conversion of adsorbed CHCHCHCO and adsorbed oxygen into adsorbed CCHCHCO and adsorbed OH on Ru(0001) by RPBE//rev-vdW-DF2 → activation energy relative to the separately adsorbed reactants 1.47 eV
the reaction Mo((CH3)3CN)2* + O* → Mo(CH3C(CH2)(CH3)N)((CH3)3CN)* + OH* on Mo(110) by RPBE//rev-vdW-DF2 (remark: a ligand is bound by another atom than usual) → activation energy relative to the separately adsorbed reactants 1.50 eV